YPdAs [Pnma], (100) facet, 3.5 Å film | HISS+SOC (remark: doubtful: it includes the strain energy of another functional's geometry) | surface energy: 1.30 J/m²
SrBe2N2 [I4/mcm], (100) facet, 11.2 Å film | r2SCAN meta-GGA | surface energy: 2.25 J/m²
RuIrCuAl [P4mm], (110) facet, 10.1 Å film | vdW-DF-cx (remark: doubtful: it includes the strain energy of another functional's geometry) | surface energy: 2.43 J/m²
Li9BiSb2 [Immm], (001) facet, 13.9 Å film | DFT-LDA (remark: doubtful: it includes the strain energy of another functional's geometry) | surface energy: 0.62 J/m²
Hf5MoRu4 [P4/mmm], (110) surface, 4.5 Å film | r2SCAN+D3(BJ)-ATM (remark: doubtful: it includes the strain energy of another functional's geometry) | surface energy: 2.50 J/m²
LaCuIrGe2 [I-4m2], (100) facet, 6.3 Å film | SevenNet-0 (machine-learned potential) | surface energy: 0.79 J/m²
Cs2YbCl4 [I4/mmm], (100) facet, 10.6 Å film | r2SCAN+SOC (remark: doubtful: it includes the strain energy of another functional's geometry) | surface energy: 0.20 J/m²
Mg2Cd3S3Se2 [R3m], (11-20) facet, 4.1 Å film | HSE06 hybrid DFT | surface energy: 0.34 J/m²